Formula	Symmetry	Case	Method	Result
Ba2CaScSb2	P-4m2	-	HSE12s	volume 35.2 Å³ per atom
CdHg$_2$Zn$_2$Se$_5$	R3m	+2.4% biaxial strain in the (0001) plane	PBEsol	energy relative to the unstrained cell 8.209 meV/atom; mean in-plane stress, positive in tension 2.073 GPa